Simulation summary

LDA run on (11-20)-oriented rhombohedral ordered HfAs0.5P0.5 surface in R3m, 10.9 Å slab finished: D(E) averaged from about 0.2 eV below to about 0.2 eV above EF = 0.506 states/eV per atom
PBEsol run on rhombohedral ordered YGa1.5Al1.5 in R-3m, neutral Al-on-Ga antisite defect, 32-atom host supercell finished: D(E) averaged from about 0.4 eV below to about 0.4 eV above EF = 0.354 states/eV per atom